Calculated properties

When a bilayer of H-WSTe (S-W-Te from the bottom) on H-WSTe (Te-W-S from the bottom) sliding from AbA BcB to AbA CaC stacking (sites lettered from the bottom, anions in capitals) is calculated with r2SCAN+rVV10 (remark: this method missed its lab check), the width of a shear domain wall in the Frenkel–Kontorova model is 4.13 nm.

When an O atom (bonded to 1 Ga and 2 Zn; 2.92 Å from the defect) at interstitial H (charge -1; as a hydroxyl; nearest metals Zn at 2.2 Å, Zn at 2.3 Å, Zn at 2.3 Å, Zn at 2.4 Å and Zn at 2.5 Å) in amorphous Ga-Zn oxide (Ga:Zn = 1:5) is calculated with r2SCAN (remark: such values missed their lab check; a learned potential made the glass; it may ionize in a larger cell; metals trap two of the electrons, and in HSE06 such forms are almost never as stable as charge +1), the oxygen-17 quadrupolar coupling C_Q is 4.91 MHz and the electric-field-gradient (EFG) asymmetry η is 0.67.

When Fe on Ga's site next to Li on Ga's site in wurtzite GaN [P63mc] (charge -1, spin 3, about Cs symmetry, nucleus: Ga with 4 N at 1.93 to 1.95 Å, 3.19 Å from the atom with the most spin, mean of 2 alike) is calculated with DD-PBE0 on HSE06 geometries (remark: a state with opposed spins is lower; not HSE06's ground state), the ⁶⁹Ga quadrupole coupling constant is 13.2 MHz and the site spin magnetisation (Voronoi-cell integration) is 0.004 electrons.

We ran r2SCAN on F transport along the (112̄4)/[11̄00] symmetric tilt grain boundary in hexagonal close-packed Ru (remark: this method missed its lab check) and found that its E(substitutional F) − E(most stable F state there) is 0.00 eV and its relative energy of interstitial F, referenced to the most stable F state there is 0.05 eV.

When an intermediate in the gas-phase exchange of ligands between RuF₅ and Al(CH₃)₂Cl to give RuClF₄ and Al(CH₃)₂F (quartet, with both the old and the new bonds) is calculated with ωB97X-D3(BJ), the ΔS(298 K, 1 bar) relative to separated reactants is -161.1 J/(mol K), the length of the extra fluorine-aluminum bond connecting the two reaction partners is 1.77 angstrom, the MBO(F–Al) for the additional bond between reactants 1 and 2 is 0.69, the overall charge on the first reactant's atoms by Hirshfeld (stockholder) partitioning is -0.38 e and the summed atomic spin populations Σρ_spin of the reactant 1 fragment is 2.00.

When the reaction Hf* + 4 F* + 3 HCl(g) → Hf vacancy + HfFCl3(g) + 3 HF(g) at a top Hf atom (originally bonded to 6 F; already out on the surface, 6.3 Å from its lattice site) on fluorinated (1̄11) surface of monoclinic HfO₂ with 18.3 F atoms per nm² (in a rebuilt form of the surface, 1.31 nm² cell) is calculated with r2SCAN+rVV10 (remark: this method missed its lab check on which materials etch; the surface has many rebuilt forms, and lower ones may exist; the surface is metastable, as it has a lower form), the overall reaction energy per removed atom is 3.16 eV.

We ran r2SCAN on an As vacancy near the interface of In₀.₅Ga₀.₅As strained in-plane to the InP(001) lattice (6.6 Å into the In0.5Ga0.5As from interface 1, at a site bonded to 2 Ga + 2 In) (remark: one site in one model; one charge is only metastable; the same calculation in HSE06 missed its lab check) and found that its (+3/+1) charge transition level above the VBM of In₀.₅Ga₀.₅As is -0.50 eV and its (+1/0) charge transition level above the VBM of In₀.₅Ga₀.₅As is 0.52 eV.

When the ligand transfer F* + BF2Cl → Cl* + BF3, which hands Cl to a top La atom (originally bonded to 9 F) on LaF₃ (0001) surface (1.33 nm² cell) is calculated with ωB97M-V//r2SCAN+rVV10 (remark: r2SCAN+rVV10 missed its lab check on barriers; a higher saddle may lie on the way; a lower path may exist), the intrinsic activation energy (relative to the adsorbed reactant) is 0.29 eV, the ETS − E_separated reactants is -1.08 eV and the backward barrier from the adsorbed product state is 0.23 eV.

When hydrolysis of the Si–N bond in the SiCN cluster model SiF₃-N(CH₃)SiH₃ by H2O in aqueous solution (3 further explicit waters, in pure water, associative path) is calculated with DLPNO-CCSD(T)/CBS//B3LYP-D4 plus ωB97M-V/SMD solvation (remark: this method missed its lab check; ωB97M-V's Si-N barriers are far below those from measured etch rates), the overall free-energy barrier ΔG‡ (25 °C, largest climb from the reactants or any earlier minimum) is 55.6 kJ mol⁻¹ and the base-10 logarithm of the per-bond Eyring rate (s⁻¹) in neat water at 25 °C is 3.1.

We ran rev-vdW-DF2//r2SCAN+rVV10 on the etch step (*O)3SiF + HCl(g) + NH3(g) → (*O)2SiClF + *OH + NH3(g) (HCl breaking the Si-O back bond, with NH3 as the proton's relay) on α-cristobalite SiO₂(101) surface with 4.9 single silanols/nm² (1.63 nm² cell) (remark: r2SCAN+rVV10 missed its lab check on barriers; a higher saddle may lie on the way; the saddle covers only a later part of the step) and found that its energy of the transition state with respect to the infinitely separated reactants is 0.17 eV.

When the reaction H2(g) → H* + H* (dissociative adsorption) at the two atoms of one dimer (bare As and bare As) on clean AlAs(001) with the c(4×4)β reconstruction (the dimer is the middle one of its block, 1.28 nm² cell) is calculated with r2SCAN+rVV10 (remark: other bonds change too), the final-state H–As bond length (shorter of the two bonds formed) is 1.51 angstrom and the d(H–As) in the product (longer of the two new bonds) is 1.56 angstrom.

We ran RPBE//r2SCAN+rVV10 on the reaction H* + H* → H2(g) (recombinative desorption) at the two atoms of the upper terrace's last dimer (Si-H and Ge-H) on H-covered Si(001)-2×1 with rebonded SB steps (4.73 nm² cell) (remark: not checked against measurements) and found that its reaction energy including product desorption is 1.38 eV, its reaction energy with products still adsorbed is 1.39 eV and its ΔE_des of the gaseous product is -0.01 eV.